Simulation summary

At the r²SCAN level, Ga4Ba5Se10 (No. 42) shows a cell volume per atom of 29.0 Å³ per atom.
According to r²SCAN, Al2PtCa (No. 63) has a bulk modulus K of 68 GPa.
According to r²SCAN, AlCo2Si2 (No. 164) has an elongation of the equilibrium crystal habit of 1.03, a flatness of the Wulff polyhedron of 1, a Wulff area ratio A_{hkl}/A_total for the dominant form of 39 %, an area-averaged γ of the equilibrium crystal shape (ECS) of 1.83 J m⁻², a nanoparticle formation energy (size 5 nm) of -0.272 eV atom⁻¹ and a Wadell sphericity of the Wulff polyhedron of 0.92.
According to r2SCAN+rVV10, NiAs-type NbS(10-11) surface (remark: perhaps lowered by a distortion) has a surface energy γ of 1.27 J m⁻².
At the HSE06 with spin-orbit coupling where it matters, at 300 K level, double perovskite YSr2SbO6 shows an n-type DOS effective mass md* at the HSE06 level of 0.41 m_e.
At the r²SCAN level, h-Al2Ti(151) surface shows a surface energy γ of 1.85 J m⁻².
At the r²SCAN level, Ga2Cu2ZrHf (No. 26) (remark: the magnetic order is undecided) shows a total magnetic moment per atom of 0.08 μB per atom.
According to r2SCAN+rVV10, NaSbP2S6(10-1) surface (No. 4) has a surface energy γ of 0.22 J m⁻².
According to r²SCAN, BiZr16As15 (No. 229) has a crystal density of 6.99 g/cm³, a formation energy with respect to competing phases of 87 meV per atom, an atomisation energy per atom of 5.46 eV atom⁻¹ and a density of states at the Fermi level of 0.50 per eV per atom.
According to r2SCANh, PrY7Ta24N48 (Cm) has a formation energy of -1.38 eV atom⁻¹.
According to r2SCAN, from the Fermi surface, Rh2HfGd (No. 123) has a mean intraband plasma frequency of 4.90 eV.
At the r²SCAN level, interstitial B in NiZnSb (F-43m) (remark: sensitive to the k-mesh) shows a binding energy of an extra boron atom to the host lattice of -2.67 eV.